β-Si3N4(0001) surface with 6.0 NH2/nm² and 6.0 NH/nm², reaction N-H* + AlMe2(OiPr) → N-AlMe2* + iPrOH (first ligand exchange), cell area 1.50 nm² by r²SCAN+rVV10 -> length of the new Al-N bond in the product 1.78 Å
gas-phase dissociative ionization e⁻ + NHiPr → NiPr⁺ (rearranged) + H + 2 e⁻, parent molecule: isopropylaminyl radical by ωB97M-V//ωB97X-D3(BJ) (remark: not checked against measurements) -> thermochemical threshold energy at 0 K 10.02 eV